Computed values

hybrid DFT (HSE06) gives Si incorporated on the N sublattice (SiN) in wurtzite AlN (charge 0, spin 1/2, about C1 symmetry, nucleus: Al with 3 N at 1.87 to 1.88 Å and 1 Si at 2.22 Å, 2.22 Å from the atom with the most spin) (remark: the isotropic part lacks core polarization) an a_iso(²⁷Al) of -14.9 MHz and a ²⁷Al anisotropic hyperfine constant b (A∥ = a + 2b) of 1.18 MHz.
DD-PBE0 on HSE06 geometries predicts that a vacancy of Al in alpha-Al2O3 in R-3c (charge +1, spin 1, about C1 symmetry, nucleus: Al with 6 O at 1.82 to 1.98 Å, 1.93 Å from the atom with the most spin) (remark: the state is in doubt; the isotropic part lacks core polarization) has an a_iso(²⁷Al) of -12.8 MHz and a ²⁷Al anisotropic hyperfine constant b (A∥ = a + 2b) of 0.69 MHz.